crystal	symmetry	method	result
TiGeO4	P2_12_12	r2SCAN+rVV10	shear modulus 110 GPa; Young's modulus 289 GPa
Ti2ScLiO6	Pmc2_1	r2SCAN	volume 10.2 Å³/atom